Calculated properties

Y6CSe3S2 (space group C2/m), (010) surface, 5.8 Å film
functional: PBEsol
electronic DOS in a window of about ±0.2 eV centered on the Fermi energy: 0.636 states/eV per atom

PtRh9Ir2 (space group P4/mmm), gold incorporated on the platinum sublattice, sublattice concentration 1/4
functional: r2SCAN+rVV10
electronic DOS in a window of about ±0.4 eV centered on the Fermi energy: 1.240 states/eV per atom